DFT results

MoO(NH) adsorbed on the Mo/N-terminated (001) surface of β-Mo2N was studied in rev-vdW-DF2, where its shortest bond between an Mo atom of the adsorbate and an Mo atom of the surface equals 2.65 Å, its shortest N–Mo bond length between adsorbate and surface equals 2.09 Å, its shortest O–Mo bond length between adsorbate and surface equals 2.02 Å, its d(Mo–N) in the adsorbate equals 1.90 Å, its d(N–H) in the adsorbate equals 1.02 Å and its d(Mo–O) in the adsorbate equals 1.86 Å.
MoCpN adsorbed on Mo(110) was studied in rev-vdW-DF2, where its shortest bond between an Mo atom of the adsorbate and an Mo atom of the surface equals 2.44 Å, its shortest C–Mo bond length between adsorbate and surface equals 2.28 Å, its shortest H–Mo bond length between adsorbate and surface equals 2.13 Å, its shortest N–Mo bond length between adsorbate and surface equals 2.06 Å, its longest Mo–C bond in the adsorbed species equals 2.45 Å and its longest intra-adsorbate C-C bond length equals 1.52 Å.